First-principles data

r2SCAN+Gutzwiller predicts that tetragonal Ti4MnRu3 in P4/mmm has a mass enhancement by the Gutzwiller approximation of 1.09, an electronic heat capacity coefficient γ by the Gutzwiller approximation, per formula unit of 8.9 mJ/(mol K²) and a root-mean-square local moment along one axis by the Gutzwiller approximation, on the most magnetic site of 1.69 μB.